{"compound": "IrCu4Zn5", "space_group": "No. 123", "method": "r²SCAN", "interband ε2 (0.5 eV)": 100, "interband ε2 (0.75 eV)": 52, "interband ε2 (1 eV)": 34, "interband ε2 (1.25 eV)": 21, "interband ε2 (1.5 eV)": 14, "interband ε2 (2 eV)": 8.6}
{"compound": "C6H16I4N2Pb", "space_group": "No. 14", "method": "r2SCAN+rVV10", "energy of formation [eV per atom]": -0.24}
{"compound": "RuPdGa2", "space_group": "No. 123", "method": "r²SCAN", "remark": "metallic, and in good metals electrons carry most of the heat", "bulk over shear modulus": 2.67, "longitudinal sound speed [km/s]": 5.30, "transverse sound speed [km/s]": 2.65, "mean sound speed [km/s]": 2.98, "Debye temperature [K]": 369, "minimum lattice thermal conductivity [W/(m K)]": 1.0}
{"compound": "Sc4Mg5Ni2", "space_group": "No. 10", "method": "r²SCAN", "absorption of a small sphere in water (400 to 700 nm) [μm²/μm³]": 23, "absorption of a small sphere in water (700 to 1350 nm) [μm²/μm³]": 5.5}
{"compound": "Cs6Cr2O7", "space_group": "No. 14", "method": "HSE", "computed least direct gap [eV]": 3.42}
{"compound": "PdCu2Ga8", "space_group": "No. 12", "method": "r²SCAN", "volume [Å³ per atom]": 16.2}
{"compound": "K2MoF6", "space_group": "No. 164", "method": "r2SCAN+U", "mean Bader charge (K) [e]": 0.92, "mean Bader charge (Mo) [e]": 2.60, "mean Bader charge (F) [e]": -0.74}
{"compound": "LuMn6Ge6", "space_group": "No. 191", "method": "r²SCAN", "nearest neighbours (Mn–Ge) [Å]": 2.51, "nearest neighbours (Ge–Ge) [Å]": 2.56, "nearest neighbours (Lu–Ge) [Å]": 2.78}
{"compound": "Gd2NF3", "space_group": "No. 72", "method": "r²SCAN", "nearest neighbours (Gd–F) [Å]": 2.22, "nearest neighbours (Gd–N) [Å]": 2.25}
{"compound": "SbSe2", "space_group": "No. 164", "method": "r2SCAN+rVV10", "volume [Å³ per atom]": 26.5}
{"compound": "Cs2Zn3PuF12", "space_group": "No. 166", "method": "r2SCAN shifted to the HSE06 gap", "refractive index at 589 nm (across c)": 1.54, "refractive index at 589 nm (along c)": 1.51}
{"compound": "Hf3PdSb7", "space_group": "No. 62", "method": "r²SCAN", "volume [Å³ per atom]": 23.2}
{"compound": "Zn2TaN3", "space_group": "No. 36", "method": "r²SCAN", "bulk modulus [GPa]": 157}
{"compound": "Ni5CuZn4", "space_group": "No. 123", "method": "r²SCAN", "reflectance (450 nm) [%]": 46, "reflectance (550 nm) [%]": 59, "reflectance (633 nm) [%]": 62, "reflectance (650 nm) [%]": 62}
{"compound": "Li2NpZr2S6", "space_group": "No. 12", "method": "r²SCAN", "states at Fermi level with spin-orbit coupling [per eV per atom]": 0.34}
{"compound": "Tl2BaCr2O8", "space_group": "No. 166", "method": "r²SCAN", "field gradient Vzz (Cr) [×10²¹ V/m²]": 0.49, "field gradient's asymmetry (Cr)": 0.00, "quadrupole coupling size (Cr) [MHz]": 1.78, "highest NQR line (Cr) [MHz]": 0.891}
{"compound": "CaSn", "space_group": "No. 63", "method": "r²SCAN", "states at the Fermi level [per eV per atom]": 0.39}
{"compound": "Y2Pd14B5", "space_group": "No. 141", "method": "r²SCAN", "interband ε2 (3 eV)": 14, "interband ε2 (5 eV)": 6.8}
{"compound": "Na(NH3)2Br", "space_group": "No. 15", "method": "r2SCAN+rVV10", "energy above hull [meV/atom]": 7, "cohesive energy [eV/atom]": 3.27, "density [g/cm³]": 1.91}
{"compound": "Cs2NiU3O12", "space_group": "No. 166", "method": "r2SCAN+U", "energy above hull [meV/atom]": 67, "density [g/cm³]": 6.66}
{"compound": "CuZn2", "space_group": "No. 63", "method": "r²SCAN", "mean Bader basin volume (Cu) [Å³]": 12.6, "mean Bader basin volume (Zn) [Å³]": 13.2}
{"compound": "PuIr3B2", "space_group": "No. 191", "method": "r²SCAN", "resistivity times mean free path along worst axis [×10⁻¹⁶ Ω m²]": 22.0}
{"compound": "Y4Ni2C5", "space_group": "No. 25", "method": "r²SCAN", "shear modulus [GPa]": 91.1, "Young's modulus [GPa]": 224, "Poisson ratio": 0.23, "density [g/cm³]": 5.67, "hydrostatic bulk modulus [GPa]": 138, "universal anisotropy index": 0.11}
{"compound": "TlCuMnCl6", "space_group": "C2", "method": "r2SCAN+U+rVV10", "volume [Å³ per atom]": 26.2}
{"compound": "Zr3Zn5", "space_group": "No. 63", "method": "r²SCAN", "states at the Fermi level [per eV per atom]": 0.61}
{"compound": "Ca3Rh(CN)3", "space_group": "P63/m", "method": "r²SCAN", "elastic constant (C11) [GPa]": 111, "elastic constant (C12) [GPa]": 74.5, "elastic constant (C13) [GPa]": 32.5, "elastic constant (C33) [GPa]": 135, "elastic constant (C44) [GPa]": 22.5}
{"compound": "Sc4PdAg3", "space_group": "No. 123", "method": "r²SCAN", "shear modulus [GPa]": 34.2, "Young's modulus [GPa]": 91.7, "Poisson ratio": 0.34, "density [g/cm³]": 6.53, "hydrostatic bulk modulus [GPa]": 95.6, "universal anisotropy index": 0.40}
{"compound": "HPO3", "space_group": "No. 14", "method": "r2SCAN+rVV10", "distance to the next valence band [eV]": 0.00}
{"compound": "RbGaPo2", "space_group": "I4/mcm", "method": "r2SCAN+rVV10", "mean electron mass [electron masses]": 0.27}
{"compound": "KCO2N5", "space_group": "No. 14", "method": "r²SCAN", "electrons per atom (filled shells, K 3p)": 6.0, "band centre from the valence band top (filled shells, K 3p) [eV]": -10.62, "electrons per atom (filled shells, C 2p)": 2.1, "band centre from the valence band top (filled shells, C 2p) [eV]": -4.54, "electrons per atom (filled shells, O 2p)": 4.4, "band centre from the valence band top (filled shells, O 2p) [eV]": -2.93}
{"compound": "La6GeSb2Se3", "space_group": "No. 12", "method": "r2SCAN+rVV10", "field gradient Vzz (Ge) [×10²¹ V/m²]": -0.98, "field gradient's asymmetry (Ge)": 0.95, "quadrupole coupling size (Ge) [MHz]": 4.67, "highest NQR line (Ge) [MHz]": 0.718, "field gradient Vzz (Sb) [×10²¹ V/m²]": 1.91, "field gradient's asymmetry (Sb)": 0.45}
{"compound": "K3BaI4", "space_group": "P63/mmc", "method": "r2SCAN+rVV10 shifted to the HSE06 gap", "computed onset above band gap [eV]": 0.92, "onset of direct absorption at 10 per μm [eV]": 1.80, "direct absorption at 589 nm [per μm]": 16, "efficiency of an ideal solar cell 0.5 μm thick by direct absorption [%]": 3.7}